First-principles data

monoclinic Ca2Pb3O8 (C2/m); AMSET (on r2SCAN's bands); μ_e in the photodiode 102.0 cm²/Vs; photodiode hole mobility μ_h 2.4 cm²/Vs
tetragonal Sc3Mg2Zr (P4/mmm); r2SCAN+rVV10; magnetic moment 0.0 μB/atom
cubic Mg3FeO4 (Pm-3m); HSE06, on the structure from r2SCAN+U, of the electrons alone, at long wavelengths; double refraction 0.004; refractive index (RI) 1.860
tetragonal LaAgOS (P4/nmm); HSE06; calculated smallest valence-to-conduction band separation at the same k-point 2.38 eV; calculated band gap including spin-orbit coupling 2.35 eV